First-principles data

HSE06+D3(BJ) run on monoclinic Pd₃Te₄ (space group C2/m, no. 12) finished: calculated band-gap energy = 0.00 eV; vs experiment: Pd1.5Te2 (alloy): band gap = 0 eV (a metal, no gap)
r2SCAN meta-GGA run on B1 uranium arsenide, Y incorporated on the U sublattice, on 1 of 16 sublattice sites finished: electronic density of states near the Fermi level (within about 0.4 eV) = 1.195 states/eV per atom, spin polarisation of the electronic states near the Fermi level = 77.24 %, net spin magnetisation per cell = 41.81 μ_B, largest atomic spin magnetic moment = 2.494 μ_B